First-principles data

| formula | system | functional | remark | ¹⁷O quadrupolar coupling constant C_Q [MHz] |
|---|---|---|---|---|
| a-InGaZnO₄ | O atom (bonded to 1 Ga and 3 Zn; 3.69 Å from the defect) at interstitial H (charge +1; as a hydroxyl; nearest metals Zn at 2.2 Å, Ga at 2.4 Å, In at 2.7 Å, Ga at 2.8 Å and In at 2.9 Å) | HSE06 on r²SCAN geometries | such values missed their lab check; a learned potential made the glass | -1.51 |